monoclinic BaSrIrGa (Cm, No. 8) / LDA / DOS near E_F (about ±0.4 eV): 0.764 states/eV per atom
rhombohedral Mo2AlC (R3m, No. 160), Ta incorporated on the Mo sublattice (TaMo) (site 2 of 2), substituted fraction x = 1/14 / HSE06 / DOS near E_F (about ±0.4 eV): 0.403 states/eV per atom
La2Zn2In (P4/mbm), neutral La-on-In antisite, 30-atom cell / WC / DOS near E_F (about ±0.4 eV): 0.894 states/eV per atom
tetragonal PtNiAl2 (I-4m2, No. 119), neutral vacancy on the Pt sublattice (VPt), 36-site supercell / HSE06 / DOS near E_F (about ±0.4 eV): 0.201 states/eV per atom
monoclinic CaAg8Zn4 (C2/m, No. 12) / r2SCAN+D3(BJ) / DOS near E_F (about ±0.4 eV): 0.324 states/eV per atom
Ag3Al5 (P2/m), neutral Al vacancy (next to 4 Ag and 8 Al), 32-atom cell / LDA / DOS near E_F (about ±0.4 eV): 0.340 states/eV per atom
C11b Ti2Pd / PBEsol+SOC / DOS near E_F (about ±0.4 eV): 0.786 states/eV per atom
hexagonal Mo3Cr2N5 (P-6m2, No. 187) / optB86b-vdW / DOS near E_F (about ±0.4 eV): 0.676 states/eV per atom
Hf2ZrAl (P4/mmm), neutral Zr vacancy, 32-atom cell / r2SCAN+SOC / DOS near E_F (about ±0.4 eV): 0.821 states/eV per atom
tetragonal Y2Pt2Pd4B (I4/mmm, No. 139), Ti incorporated on the Y sublattice (TiY), with 12.5% titanium / HISS / DOS near E_F (about ±0.4 eV): 0.317 states/eV per atom
orthorhombic MgCuSb (Cmc21, No. 36), neutral Mg-on-Sb antisite defect (MgSb), 24-site supercell / PBEsol / DOS near E_F (about ±0.4 eV): 0.197 states/eV per atom
tetragonal LaMnFeSi2 (I-4m2, No. 119), neutral vacancy on the Fe sublattice (VFe), 25-site supercell / r²SCAN (remark: doubtful) / DOS near E_F (about ±0.4 eV): 0.630 states/eV per atom